We ran LAK on r²SCAN geometries on a Ga atom (neighbours O at 1.88, 1.90, 1.98 and 2.01 Å; H at 1.67 Å; nearest metal Ga at 2.95 Å; 1.67 Å from the defect) at an O vacancy holding one H (charge -1; as H on metal; the missing O was bonded to 1 In and 3 Ga; nearest metals Ga at 1.5 Å, Ga at 2.1 Å, Ga at 2.1 Å, In at 2.3 Å and In at 3.5 Å) in amorphous In-Ga oxide (In:Ga = 1:5) (remark: such values missed their lab check; a learned potential made the glass; metals trap two of the electrons, and in HSE06 such forms are almost never as stable as charge +1) and found that its ⁷¹Ga QCC (C_Q) is 17.1 MHz and its EFG asymmetry parameter η is 0.22.

We ran r²SCAN+rVV10 on Zn-Ti co-doped wurtzite AlN with 8.33% Zn and 8.33% Ti on the cation sites ((0001) film, 0% biaxial strain, one Al40Zn4Ti4N48 SQS, single-domain) and found that its frozen-ion piezoelectric constant e33 is -0.56 C/m², its ion-relaxation contribution to e33 is 2.30 C/m² and its clamped-ion C33 is 446 GPa.

We ran r²SCAN+rVV10 on a free-standing (100) film of 8 cation layers cut from tetragonal (P42/nmc) ZrO2 (indexed on a 3.6 × 3.6 × 5.2 Å cell, with 3 HCl taken up on each face per 37 Å² cell) (remark: not checked against measurements) and found that its ECoN in cation layer 1 from the surface (mean of both sides) is 6.4, its ECoN in cation layer 2 from the surface (mean of both sides) is 7.0, its ECoN in cation layer 3 from the surface (mean of both sides) is 6.75 and its ECoN in cation layer 4 from the surface (mean of both sides) is 6.7.

We ran harmonic transition-state theory on optB88-vdW//rev-vdW-DF2 on the Langmuir–Hinshelwood step cyclo[C(CC)CCC(CH)CHCH](a) + O(a) → cyclo[C(C)CCC(CC)CHCH](a) + OH(a) over Ru(10-15) (remark: the same calculation in rev-vdW-DF2 missed its lab check on barriers) and found that its log10 of the forward reaction rate per site in s⁻¹ at unit coverages and 200 °C is -4.5, its log10 of the forward reaction rate per site in s⁻¹ at unit coverages and 300 °C is -1.4, its log10 of the forward reaction rate per site in s⁻¹ at unit coverages and 400 °C is 0.8 and its log10 of the reverse rate constant in s⁻¹ at 300 °C, per site at unit coverages is 3.2.

When the reaction O-[C4H12NSi]* + Ru(EtCp)2 → O-Ru(EtCp)* + [C4H12NSi]EtCp (Ru(EtCp)2 = bis(ethylcyclopentadienyl)ruthenium) at a full inhibitor layer of bis(dimethylamino)dimethylsilane (bound by SiMe2(NMe2)2 + H* → SiC4H12N* + C2H7N; 2.0 per nm²) on β-Si3N4(0001) with mixed OH/NH termination (6.0 and 6.0 groups per nm², respectively) (surface cell area 1.50 nm², p = 10 Pa) is calculated with transition-state theory on r²SCAN+rVV10 (remark: not checked against measurements; from a constrained structure, not a true saddle; the final products' energy is unknown; the slab has a lower form; with estimated vibrations), the log10 of the site-normalized net reaction rate in s⁻¹ at 150 °C, with competing channels neglected is -94.8, the log10 of the site-normalized net reaction rate in s⁻¹ at 250 °C, with competing channels neglected is -76.9 and the log10 of the site-normalized net reaction rate in s⁻¹ at 350 °C, with competing channels neglected is -64.8.

We ran PBE0-D3(BJ) on the gas-phase reaction SiH3(NsBu2) + H2O → SiH3(OH) + HNsBu2 (remark: not checked against measurements) and found that its ΔH(298 K) of reaction is -39.1 kJ mol⁻¹ and its entropy change of the reaction at 298 K and 1 bar is 27 J/(mol K).

When the reaction [C5H7O2]* + MoO2Cl2 → Cl* + [C5H7O2]MoO2Cl* at a full inhibitor layer of acetylacetone (enol) (bound by Hacac → C5H7O2* + ½ H2; 2.7 per nm²) on clean W(110) (1.48 nm² supercell) is calculated with r²SCAN+rVV10 (remark: not checked against measurements; an unconfirmed saddle; the top may be a constrained point on the way into the layer), the apparent activation energy relative to the separated reactants is 0.25 eV and the E_a from the adsorbed state is 0.89 eV.

We ran r²SCAN ΔSCF on an N atom (bonded to 4 Ti at 1.98 to 2.18 Å; 2.2 Å from the defect's centre; in the electrode's outer plane) at a Ti vacancy (in the electrode's outer plane) in a stack of monoclinic ZrO2(010) between TiN(001) electrodes with 5.5 more O per nm² (remark: atoms' shifts narrowly missed their lab check; one small model of the interface; includes a wider rearrangement of the stack; atoms move off their sites) and found that its N 1s BE shift vs. the same atom without the defect is -0.50 eV.